Calculations on the reaction [C6H7N]* + HfCl4 → [C6H7N]·HfCl4 at a full inhibitor layer of aniline (bound by aniline → aniline*; 3.3 per nm²), less one molecule per cell, on amorphous HfO2 with 6.7 × 10¹⁴ F atoms/cm² (cell footprint 1.19 nm², gas pressure set to 10 Pa) with transition-state theory on optB88-vdW//r2SCAN+rVV10 (remark: not checked against measurements; one patch of a glass that a learned potential made; the slab has a lower form; with estimated vibrations) yield a log10(r_net / s⁻¹) per site at 150 °C, competing reactions neglected of -4.0, a log10(r_net / s⁻¹) per site at 250 °C, competing reactions neglected of -1.7 and a log10(r_net / s⁻¹) per site at 350 °C, competing reactions neglected of -0.6.